GGA-PBE run on BiPbAu4 [I-4m2], Sb on the Bi site (Sb_Bi), biaxial ε∥ = -0.8% on (001), doping level 1/4 finished: substitutional energy = 0.27 eV
GGA-PBE run on AlGa3O6 [R3] finished: average volume per atom = 9.7 Å^3/atom
GGA-PBEsol run on Zn4MgTe5 [R3m], (11-20) surface plane, 8.7 Å slab finished: specific surface energy = 0.32 J/m²
r²SCAN run on Gd4TiO4Se4 [C2/m], Cl substituting for Se (6-fold site), 25% Cl (remark: doubtful) finished: total spin magnetic moment of the cell = 29 μB
PET-OMat-S (machine-learned potential) run on NiCoGeSi3 [R3m], (11-20) surface plane, 5.8 Å slab finished: specific surface energy = 1.33 J/m²
GGA-PBEsol run on anatase (titanium(IV) oxide), (110) surface plane, 6.6 Å slab (remark: doubtful: it includes the strain energy of another functional's geometry) finished: specific surface energy = 1.39 J/m²; vs experiment: TiO2 (anatase, I41/amd): mean surface energy 0.7 J/m²
PET-OMat-S (machine-learned potential) run on PtK2C2 [P-3m1] finished: E_form = -0.15 eV atom⁻¹
GLLB-SC run on AlGa3As4 [P3m1], (11-20) surface plane, 6.1 Å slab finished: computed band gap = 1.82 eV; vs experiment: Ga0.75Al0.25As (alloy, F-43m): band gap 1.81 eV (film, 300 K, direct, reflectivity)
GGA-PBEsol run on CrFeAs [P4/nmm], (001) surface, 11.7 Å film (remark: doubtful) finished: mean nearest-neighbor separation = 2.416 Å, distance between the top and bottom atomic planes of the slab = 9.320 Å, minimum atomic pair distance r_min = 2.387 Å
GGA-PBE run on AgW2 [Fmmm], (010) surface plane, 8.9 Å slab finished: mean nearest-neighbor separation = 2.687 Å, distance between the top and bottom atomic planes of the slab = 7.084 Å, minimum atomic pair distance r_min = 2.533 Å
GGA-PBE run on CdCrTe2 [R3m], (010) surface, 8.9 Å film (remark: doubtful: it includes the strain energy of another functional's geometry) finished: specific surface energy = 0.22 J/m²
r²SCAN run on GaBP2 [P-4m2] finished: unit-cell parameter a = 3.488 Å, unit-cell edge length c = 5.144 Å
SevenNet-l3i5 (machine-learned potential) run on VS2 [P42/mnm] finished: E_form = -0.70 eV atom⁻¹
rSCAN run on NbMoGe4 [Pmc21] finished: density of states N(E) averaged over approximately EF ± 0.4 eV = 0.352 states/eV per atom
PBE+D3(BJ) run on 6H-cadmium diiodide [P-3m1], atomically thin sheet, 4-layer stack finished: EA = 4.04 eV
LDA run on Mo4S5SeTe2 [P3m1], neutral antisite Se on the S sublattice (Se_S) (site 5 of 5), supercell size: 36 atoms, reference: pure elements (remark: doubtful: it includes the strain energy of another functional's geometry) finished: E_f = 0.63 eV